Calculated properties

* rhombohedral cadmium(II) sulfide in R3m, rhombohedral, (11-20)-oriented surface, slab thickness = 4.1 Å: N12-SX IP 6.58 eV; vs measured: CdS (P63mc): ionisation energy = 7.21 eV
* UO3 in P212121, (100) surface, 5.2 Å film: PBEsol IP 7.80 eV
* wurtzite manganese(II) selenide, (10-10)-oriented surface, slab thickness = 7.2 Å: HSE06 (remark: not the ground state) IP 5.43 eV
* monoclinic Ga6Te3SeS2 in Cm, monoclinic, two-dimensional structure, 2-layer slab: HSE06+D3(BJ) (remark: doubtful) IP 5.48 eV
* rhombohedral Cd2In2O5 in R3m, rhombohedral, (11-20)-oriented surface, slab thickness = 3.5 Å: LDA IP 6.13 eV
* orthorhombic Ag3BrI2 in Imm2, orthorhombic, (010)-oriented surface, slab thickness = 20.2 Å: HSEsol IP 6.60 eV
* Cs2ThI6, (111) film, about 14 Å thick (on the ordered crystal's own axes), with Br for the outermost I: PBEsol IP 5.75 eV
* CaGaI3 in C2/m, (110) surface, 6.5 Å film: LDA IP 6.19 eV
* double perovskite Ba2CdTeO6, (110)-oriented surface, slab thickness = 8.8 Å: PBEsol IP 5.79 eV
* trigonal YAgS2 in P3m1, trigonal, (11-20)-oriented surface, slab thickness = 6.0 Å: r²SCAN+D3(BJ)-ATM IP 5.20 eV
* Ga2SeS in R3m, sheet, 2 layers: HSE06@PBE (remark: doubtful) IP 5.89 eV
* rhombohedral MgPb3S4 in R-3m, rhombohedral, (10-10)-oriented surface, slab thickness = 5.8 Å: LDA IP 4.86 eV
* InRhF6 in C2/m, sheet, 1 layer: rVV10 IP 7.43 eV
* monoclinic WMoS2Te2 in Pm, monoclinic, two-dimensional structure, 2-layer slab: rVV10 (remark: doubtful) IP 5.91 eV
* monoclinic In2Ga4Te3Se3 in Cm, monoclinic, two-dimensional structure, 1 ML: rev-vdW-DF2 (remark: doubtful) IP 5.57 eV
* rhombohedral Cd2Zn3S2Se3 in R3m, rhombohedral, (11-20)-oriented surface, slab thickness = 4.0 Å: PBEsol IP 5.88 eV